DFT results

Calculations on ordered Rb0.5K0.5Ba0.5Sr2.5 in Amm2, No. 38 with r2SCAN yield an average distance d_avg from Sr to the 12 nearest atoms of 4.468 Å.
With PBE, we obtain for BaSrTi2O6 in Imm2 an average distance d_avg from Sr to the 12 nearest atoms of 2.842 Å.
Calculations on ordered Sr1.5Ca2.5InBi in Fmm2, No. 42 with r2SCAN yield an average distance d_avg from Sr to the 12 nearest atoms of 3.851 Å.